Computed values

1. rhombohedral DyMg2Cr3S8 (R-3m, rhombohedral): r2SCAN meta-GGA formation energy per atom -1.43 eV atom⁻¹
2. LaBiO3 (R3c): r²SCANh formation energy per atom -2.45 eV atom⁻¹